Within the study of a defect in HSE06 (with r2SCAN+rVV10's lattice and size correction), a Zr atom occupying an Al lattice site in Al3AsSe3 (Cmc21) is found to have an EC − ED for Zr (HSE06) of 1.02 eV, a HSE06 acceptor ionisation energy of the defect, measured from the top of the valence band of 2.44 eV and an ionisation energy of the defect's deepest level with respect to the nearer band edge (HSE06) of 1.02 eV.